First-principles data

Within ωB97M-V//ωB97X-D3(BJ), the gas-phase ion-pair dissociation e⁻ + SiF₂ClBr → SiF₂Br⁺ + Cl⁻ + e⁻ (remark: not checked against measurements) is found to have a thermochemical threshold at 0 K of 9.63 eV.